Crystal  Space group  Case  Method  Remark  Result
titanium monosilicide (TiSi)  Pnma  tantalum diffusion by exchange with a vacancy, on Ti's site, paired with a vacancy of Ti, axes b < c < a  RPBE on r2SCAN geometries  not checked against measurements  solute–vacancy binding energy (positive = attractive) 0.11 eV
S at the coincidence interface of Ru(0001) with bcc Ta(110)  -  one solute atom per 0.76 nm², matched at 6:5 surface cells, rotated by 19.5°, Ta strained by 0.2% and -1.8%  DFT-PBEsol  the same calculation in r2SCAN missed its lab check; an idealized interface, with no sites tried inside the Ta; the conductor would break within itself first  Rice-Wang embrittlement energy per solute atom, signed negative for embrittlers and positive for cohesion enhancers, solute ending up on the Ru fracture surface -2.85 eV
α-aluminum oxide  -  technetium dopant on an aluminum site, charge -1, spin 1/2, about C3 symmetry, nucleus: Tc with 6 O at 2.07 to 2.10 Å, part of the defect and with the most spin  DD-PBE0 on HSE06 geometries  -  Voronoi spin population of the atom 0.829 electrons
bare amorphous HfO2  -  surface Hf atom (bonded to 5 O, and to Cl of the adsorbate; 1.7 Å below the adsorbate-free surface's top heavy atom) beside reacted SiMe3Cl (split into C3H9Si (on O) and Cl (on Hf)), coverage 0.84 per nm²  PBEsol ΔSCF on r2SCAN+rVV10 geometries  its lab check passed, but had no case like this; one small patch, and a learned potential made the glass; its calibration, in a metal, may not carry over; other products may be lower; less sure for a transition metal in a compound  Hf 4f7/2 core ionization energy (relative to the vacuum level of the surface with no adsorbate, calibrated using one experimental peak) 21.67 eV
ZrN(100)-supported Nb_6 cluster (bare support)  -  lowest form found, unreacted with the surface  RPBE  the same calculation in r2SCAN+rVV10 missed its lab check  binding energy per atom relative to isolated adatoms (positive = bound) 1.66 eV; energy required to detach a single atom from the cluster onto the bare surface as an isolated adatom 2.42 eV; ΔE per atom relative to bulk metal 1.31 eV; cohesive energy per atom of the adsorbed cluster, including its bonding to the surface, vs. free atoms (positive = bound) 5.08 eV; reaction energy for dissociation into adsorbed fragments of 4 and 2 atoms 1.57 eV; reaction energy for dissociation into adsorbed fragments of 3 and 3 atoms 3.31 eV
aqueous-phase scission of the tin–oxygen bond in Sn(OH)₂F-OSn(OH)₃ (a molecular model for SnO₂) by HF  -  3 further explicit waters, etchant at 1 mol/L, an alternative to the lowest path found, a path on which the metal first binds the new group  ωB97M-V/SMD//B3LYP-D4  this method missed its lab check; the metal has fewer neighbors than in many solids, so may react far more easily than its film; the metal may hold too few waters; ωB97M-V's barriers on metals are below measured ones; forms with a further bridge, which can be much lower, were left out  Gibbs energy of activation at 25 °C taken as the largest increase from the reactants or any preceding minimum 70.0 kJ/mol
amorphous phase of In-Ga-Zn-O with 2:1:3 cation stoichiometry  -  O atom (neighbours Zn at 2.04 Å (which has 5 O), In at 2.07 Å (4 O), In at 2.12 Å (5 O), Zn at 2.14 Å (5 O); 2.73 Å from the defect) at an O vacancy (charge 0; the missing O was bonded to 2 In and 1 Zn; nearest metals In at 1.7 Å, In at 2.2 Å, Zn at 2.4 Å, In at 3.0 Å and In at 3.1 Å), 1 eV broadening, energy scale calibrated to ZnO's measured peak  r2SCAN with half a core hole  not checked against measurements; a learned potential made the glass  oxygen K-edge photoabsorption cross section at peak 1 of 3 0.93 Mb; O K-edge XAS peak cross-section (peak 2 of 3) 0.74 Mb; O K-edge XANES intensity at the top of peak 3 of 3 (as a cross section) 0.86 Mb
clean (110) surface of molybdenum  -  surface Mo atom (bonded to H and 10 Mo, and to Si of the adsorbate; level with the adsorbate-free surface's top heavy atom; one of 3 alike) beside intact adsorbed SiH3Cl, coverage 0.89 per nm²  r2SCAN on r2SCAN+rVV10 geometries  at best metastable, as a reacted form is lower  ground-state partial charge on Mo from Bader analysis 0.13 e; final-state Bader charge of Mo, including the core-hole charge -0.35 e
ZrHCp2Cl adsorbed on Al-terminated D023-ZrAl3(110)  -  -  r2SCAN+rVV10//rev-vdW-DF2  the same calculation in rev-vdW-DF2 missed its lab check; some starts fell apart, so it may be short-lived  formation energy relative to Zr(s), CH₄(g), HCl(g) and H₂(g) 7.44 eV
H diffusion along the (112̄3)[11̄00] symmetric tilt grain boundary in hcp Ru  -  -  DFT-PBEsol  the same calculation in r2SCAN missed its lab check  substitutional hydrogen energy relative to the most stable hydrogen state there 1.54 eV; energy difference between interstitial H and the most stable state of H there 0.00 eV
tetragonal STO  I4/mcm  platinum dopant on a titanium site, net spin 1 μB at charge +1 and 0 μB at charge 0  HISS  depends on the cell's size; may include a distortion of the host itself  configuration coordinate displacement ΔQ for the +1/0 transition 1.40 amu^½ Å; largest atom displacement on changing charge state, +1/0 0.07 Å
amorphous ternary oxide containing gallium and zinc in a mole ratio of 5 to 1  -  O atom (bonded to 3 Ga; 2.35 Å from the defect) at interstitial H (charge -1; as a hydroxyl; nearest metals Ga at 2.4 Å, Ga at 2.5 Å, Ga at 2.6 Å, Ga at 3.1 Å and Ga at 3.2 Å)  DFT-r2SCAN  such values missed their lab check; a learned potential made the glass; metals trap two of the electrons; includes a lasting rearrangement of the glass  oxygen-17 quadrupolar coupling C_Q 5.85 MHz; EFG asymmetry parameter η 0.39
SiH₃CH₃* → CH₃* + SiH₃* on silicon-terminated tetragonal WSi₂(112) with 12.9 preadsorbed O/nm²  -  1.24 nm² cell  rev-vdW-DF2  this method missed its lab check on clean surfaces' barriers; the surface itself rearranges; the layer rearranges into a higher form than its reference, and a lower one may exist; may include a further rebuilding of the surface  intrinsic activation energy of the surface step, from the adsorbed reactant 3.51 eV; reverse reaction barrier with respect to separately adsorbed products 3.45 eV; energy of the activated complex relative to the reactant in the gas phase 2.92 eV
an extra W atom in amorphous Ga2O3  -  charge +5, mean over cells  PBEsol on r2SCAN geometries  not checked against measurements; a learned potential made the glass; charge or spin leaves the guest in some cells; a saddle is unconfirmed; a lower path may be missing; an electronic state is unsure  migration energy barrier to a distance of 10 Å, referenced to the lowest site 6.66 eV
gas-phase dissociative electron attachment e⁻ + NbEtF4 → NbF4⁻ + C2H5  -  -  CCSD(T)//ωB97X-D3(BJ)  not checked against measurements  0 K thermochemical limit for the reaction 0.55 eV
reaction Si₂Cl₆* → 2 SiCl₃* on Si-terminated tetragonal MoSi₂(112) precovered with 12.1 F per nm²  -  1.24 nm² cell  rev-vdW-DF2  this method missed its lab check on clean surfaces' barriers; the surface itself rearranges; may include a further rebuilding of the surface; the clean surface's value is doubtful; only an estimate, as no saddle converged; it binds differently on the clean surface  change in apparent activation energy relative to the clean surface, both measured from the gas phase 2.35 eV
α-TeO2  P41212  P on O's site  DFT-r2SCAN  this charge state isn't settled  closest phosphorus–oxygen distance, charge state +3 1.51 Å; displacement of P from the lattice site in charge state +3 1.92 Å; closest phosphorus–oxygen distance, charge state +1 1.51 Å; displacement of P from the lattice site in charge state +1 1.83 Å
bare GaN(101̄0) surface  -  band of the antisymmetric Ga-N stretch of N bonded to three Ga and Hf (mixed with the motion of the slab's own bonds; Ga-N stretch of N bonded to three Ga and Hf; the 2nd highest in wavenumber of 3 such; 2 modes per cell) at the reacting site after the step HfCl4 → HfCl3* + Cl*, 1.0 nm² cell  r2SCAN+rVV10  the product may have lower forms  intensity-weighted band centre (harmonic) 622 cm⁻¹
aqueous-phase scission of the silicon–oxygen bond in Si(OH)₂F-OSiH₃ (a molecular model for SiO₂) by HF  -  4 further explicit waters, etchant at 1 mol/L, associative path  LC-ωPBE-D3(BJ)/SMD//B3LYP-D4  this method missed its lab check  Gibbs energy of activation at 25 °C taken as the largest increase from the reactants or any preceding minimum 42.6 kJ/mol; log10 of the per-bond transition state theory rate in s⁻¹ at 25 °C in 1 M etchant 5.3
SiBr3CH3 adsorbed on Si-terminated ZrSi2(021) (axes c < a < b)  -  -  rev-vdW-DF2  -  C–H bond distance in the adsorbate 1.10 Å; C–Si bond distance in the adsorbate 1.85 Å; r_max(Si–Br), adsorbate-internal bonds 2.25 Å
4H-silicon carbide  -  scandium–magnesium defect pair (Sc_{Si}–Mg_{Si}), 4H polytype, charge 0, spin 3/2, on the hexagonal site of Si and the quasi-cubic site of Si, about Cs symmetry  PBEsol on HSE06 geometries  the ground state is unsure  combined contribution of all carbon atoms to the net spin magnetisation 2.63 electrons; combined contribution of all magnesium atoms to the net spin magnetisation 0.11 electrons; combined contribution of all scandium atoms to the net spin magnetisation 0.08 electrons; combined contribution of all silicon atoms to the net spin magnetisation 0.18 electrons
Si(110), with one H on each top Si atom  -  etch step (*Si)(*SiH)2Si(NH2) + HCl(g) → (*Si)(*SiH)SiCl(NH2) + *SiH2 (HCl breaking the Si-Si chain bond), 1.25 nm² cell  HSE06-D3(BJ)//r2SCAN+rVV10 with a ωB97M-V cluster correction  r2SCAN+rVV10 missed its lab check on barriers  Ea (from the adsorbed state) 1.70 eV; ETS (relative to separated reactants) 1.38 eV; Ea (reverse) 0.57 eV
the aqueous equilibrium [Fe(H2O)6]³⁺ + C7H6N2 ⇌ [Fe(C7H6N2)(H2O)5]³⁺ + H2O  -  ligand, in any protonation state: benzimidazole  ωB97M-V/SMD//B3LYP-D4 with 12 explicit outer waters  this method missed its lab check; the method's mean absolute error on like measurements is 2.5 log units  binding constant expressed as log10 K at 25 °C 5.1; ΔrG° at 25 °C -29.1 kJ/mol
initially bare Pd(111), after adsorbing 15.3 Cl per nm²  -  reaction Cl(g) → Cl(surface), 0.79 nm² cell  r2SCAN+rVV10  this method missed its lab check; a rebuilt layer, which a real surface needn't reach; its electronic state is in doubt; r2SCAN+rVV10's magnetism here may be an artefact  cumulative average reaction energy up to this coverage, starting from zero -2.59 eV
molybdenum mononitride (MoN)  Pnma  iron diffusion by exchange with a vacancy, on Mo's site, paired with a vacancy of Mo, axes b < c < a, rich limits set by the pure elements or spontaneous vacancies, ignoring other compounds  RPBE on r2SCAN geometries  the same calculation in r2SCAN missed its lab check; the perfect host can distort, which makes this less sure; diffusion in real samples may be far faster  activation energy of diffusion with equilibrium vacancies, Mo-rich 2.66 eV; activation energy of diffusion with equilibrium vacancies, N-rich 2.22 eV
amorphous phase of In-Ga-Zn-O with 3:2:1 cation stoichiometry  -  O atom (bonded to 2 In, 1 Ga and 1 Zn at 1.98 to 2.16 Å), defect-free, quenched sample 6  r2SCAN with semicore states  such values missed their lab check; a learned potential made the glass; the sign means little, as η is near 1  oxygen-17 quadrupolar coupling C_Q 1.72 MHz
free-standing rutile (P42/mnm) TiO₂(110) slab with 6 cation layers  -  2×1 cell, bare, doped with 2 Dy for Ti and 1 O vacancy per 38 Å² cell, dopants in the outermost cation layer  PBEsol on r2SCAN+rVV10 geometries  not checked against measurements; includes a lasting rearrangement of the host  solution energy (taking up bixbyite Dy2O3 and giving off rutile TiO2) 0.342 eV per Dy; change in vacuum-level offset upon doping (face nearer the dopants minus far face) -0.49 eV
vitreous CaMgSi₂O₆  -  reaction Ca-O + H2 → Ca-H + H-O of one molecule with one Ca-O bond, lowest found in a search over such bonds  r2SCAN on r2SCAN+rVV10 geometries  the same calculation in r2SCAN+rVV10 missed its lab check on reaction energies; a learned potential made the glass; the search is unsure in glasses with a metal  E(product) − E(empty glass) − E(free molecule) 0.83 eV
amorphous In-Ga oxide (In:Ga = 2:1)  -  In atom (bonded to 5 O; 3.81 Å from the defect) at interstitial H (charge +1; as a hydroxyl; nearest metals In at 2.6 Å, Ga at 2.6 Å, In at 2.7 Å, In at 2.8 Å and In at 3.5 Å)  LAK on r2SCAN geometries  such values missed their lab check, which had only other elements; a learned potential made the glass  ¹¹⁵In NQCC (C_Q) -330 MHz
vitreous MgSiO₃  -  reaction Si-O + HBr → Si-Br + H-O of one molecule with one Si-O bond, at one 1.64 Å bond picked for a low transition state, with the attacked Si bonded to 4 O, and the leaving O to 2 Si and 1 Mg at angles of 124° and 130° to the bond  PBE0-D3(BJ) on r2SCAN+rVV10 geometries  barely checked against measurements; a learned potential made the glass; other bonds change too; probably about 0.2 eV too low, to judge by coupled cluster on molecules; the search is unsure in glasses with a metal; includes the molecule's move from another atom, where it may react more easily  activation energy Ea from the lowest-energy pre-reaction state at the bond 0.99 eV
niobium monocarbide (NbC)  Fm3̄m  one N atom captured by the C monovacancy, N next to 6 Nb  PBEsol on rescaled r2SCAN geometries  not checked against measurements  Eb of interstitial N to the vacancy (no ZPE, Eb > 0 for attraction) 4.76 eV; trapping energy of interstitial nitrogen at the vacancy (positive if trapping is favourable, including r2SCAN zero-point energy) 4.77 eV
(110) superlattice composed of the perovskites SrTiO₃ and CaTiO₃  -  3 and 1 cation planes in turn, stress-free  HSE06 on r2SCAN+rVV10 geometries  not checked against measurements  excess energy over a mechanical mixture of 0.75 perovskite SrTiO₃ and 0.25 perovskite CaTiO₃ 43.6 meV per formula unit